HSE06-D3(BJ) on r²SCAN+rVV10 geometries gives a bilayer of GaSe-type Ga2SeTe (Se-Ga-Ga-Te from the bottom) on SnSe2 in AbC CbbC stacking (atomic planes listed from the bottom, A/B/C for anions, layers strained to share one in-plane unit cell) (remark: not checked against measurements; sensitive to the layer spacing, which this method didn't relax) an energy relative to AbC AccA stacking of 123.61 meV per unit cell.